First-principles data

PET-OMAD-S (machine-learned potential) gives monoclinic CsHF (space group C2/m) (+0.75% uniaxial strain along [100]) an energy relative to the unstrained structure of 0.146 meV atom⁻¹ and an applied uniaxial stress (σ > 0 for tension) of 0.271 GPa. DFT (PBEsol) predicts that Ga3BP4 (space group R3m) (+1% uniaxial strain along [0001]) has an energy relative to the unstrained structure of 1.115 meV atom⁻¹ and an applied uniaxial stress (σ > 0 for tension) of 1.992 GPa. MACE-MPA-0 (machine-learned potential) gives tetragonal yttrium niobate (space group I4₁/a) (+1.5% uniaxial strain along [001], other dimensions held) an energy relative to the unstrained structure of 1.646 meV atom⁻¹ and an applied uniaxial stress (σ > 0 for tension) of 2.673 GPa. MACE-MPA-0 (machine-learned potential) gives chalcopyrite silver thiogallate (-1.2% uniaxial strain along [110]) an energy relative to the unstrained structure of 0.575 meV atom⁻¹ and an applied uniaxial stress (σ > 0 for tension) of -0.691 GPa. PET-OMAD-S+D3(BJ) (machine-learned potential) gives trigonal TiSi₂C₃ (space group P3m1) (+1% biaxial strain in the (10-10) plane) an energy relative to the unstrained structure of 2.969 meV atom⁻¹ and an average in-plane normal stress (+ tensile, − compressive) of 4.274 GPa. PET-OMAD-S (machine-learned potential) gives TaVCu6Zn4 (space group I4/mmm) (+1.2% shear strain between [110] and [001]) an energy relative to the unstrained structure of 0.575 meV atom⁻¹ and a stress in shear of 1.193 GPa. MACE-MPA-0 (machine-learned potential) gives trigonal zinc sulphide (ZnS) (space group P3m1) (+1% biaxial strain in the (11-20) plane) an energy relative to the unstrained structure of 1.606 meV atom⁻¹ and an average in-plane normal stress (+ tensile, − compressive) of 1.271 GPa. DFT (PBEsol) predicts that tetragonal ordered In₀.₂Al₀.₈Sb (space group I-4m2) (-1.6% biaxial strain in the (001) plane) has an energy relative to the unstrained structure of 3.782 meV atom⁻¹ and an average in-plane normal stress (+ tensile, − compressive) of -1.277 GPa. r²SCAN+D3(BJ)-ATM gives Al2Se5 (space group I4/m) (-0.5% biaxial strain in the (001) plane) an energy relative to the unstrained structure of 0.196 meV atom⁻¹ and an average in-plane normal stress (+ tensile, − compressive) of -0.261 GPa. DFT-LDA predicts that LiH (space group R3m) (-4.5% biaxial strain in the (0001) plane) has an energy relative to the unstrained structure of 15.21 meV atom⁻¹ and an average in-plane normal stress (+ tensile, − compressive) of -6.549 GPa. DFT (PBEsol) gives tetragonal Al₃BN₂P₂ (space group P-4m2) (+1.6% biaxial strain in the (001) plane) an energy relative to the unstrained structure of 4.342 meV atom⁻¹ and an average in-plane normal stress (+ tensile, − compressive) of 3.329 GPa. r2SCAN meta-GGA predicts that rhombohedral InGaAl₂N₄ (space group R-3m) (+1% biaxial strain in the (0001) plane) has an energy relative to the unstrained structure of 3.432 meV atom⁻¹ and an average in-plane normal stress (+ tensile, − compressive) of 5.845 GPa. r²SCAN+SOC predicts that Fr6H2BrCl3 (space group Cm) (+3% biaxial strain in the (100) plane) has an energy relative to the unstrained structure of 2.909 meV atom⁻¹ and an average in-plane normal stress (+ tensile, − compressive) of 0.351 GPa. DFT (PBEsol) predicts that hexagonal Hf₂SiO (space group P6₃/mmc) (+1.5% biaxial strain in the (0001) plane) has an energy relative to the unstrained structure of 3.975 meV atom⁻¹ and an average in-plane normal stress (+ tensile, − compressive) of 2.720 GPa. PET-OMat-S (machine-learned potential) predicts that Fe2Co (space group P-3m1) (-1.5% biaxial strain in the (0001) plane) has an energy relative to the unstrained structure of 6.129 meV atom⁻¹ and an average in-plane normal stress (+ tensile, − compressive) of -5.788 GPa. r2SCAN meta-GGA gives monoclinic PbSnSSe (space group P2/m) (-1% uniaxial strain along [100]) an energy relative to the unstrained structure of 0.404 meV atom⁻¹ and an applied uniaxial stress (σ > 0 for tension) of -0.495 GPa.